First-principles data

formula  space group  system  experimental value  method  work function [eV]
Ge3Se4  C2/m  (001)-oriented surface, outermost layer Ge, subsurface Se  -  r2SCAN meta-GGA  4.76
Mn4CrV3  P4/mmm  (110)-oriented surface, outermost layer Mn4CrV3, subsurface Mn4CrV3  -  r2SCAN meta-GGA  4.52
Cu7Si  Fm-3m  (110)-oriented surface, outermost layer CuSi (out of Cu3Si), subsurface 4 Cu  -  r2SCAN meta-GGA  4.81
Gd2CBr  P63/mmc  (0001) surface, ending in half a plane of Br over Gd  -  r2SCAN meta-GGA  3.97
SnIn3Ba2  Cm  (20-1)-oriented surface, outermost layer Ba, subsurface In and Sn  -  r2SCAN meta-GGA  2.42
Ir2Ca3C  C2/c  (111)-oriented surface, outermost layer Ca, subsurface Ca and Ca  -  r2SCAN meta-GGA  2.34
MgCr3S6O24  R3  (0001)-oriented surface, outermost layer Cr, subsurface 3 O, 3 O, 3 S, 3 O and 3 O  -  r2SCAN meta-GGA  7.66
η-InCu2  P6_3/mmc  (11-23)-oriented surface, outermost layer a half-occupied layer of CuIn, subsurface Cu  -  r2SCAN meta-GGA  4.33
Ba  Im-3m  (211)-oriented surface, outermost layer a half-occupied layer of Ba, subsurface Ba  Ba (Im-3m): work function 2.49 eV (average of many determinations)  r2SCAN meta-GGA  2.31
Ga3Nb5  I4/mcm  (110)-oriented surface, outermost layer 2 Nb, subsurface Ga  -  r2SCAN meta-GGA  3.90
Ir4Ge3Si  Pm  (001) surface, ending in Ge over Ir  -  r2SCAN meta-GGA  4.65
NiSi3P4  I-42m  (001)-oriented surface, outermost layer 2 P, subsurface 2 Si  -  r2SCAN meta-GGA  5.16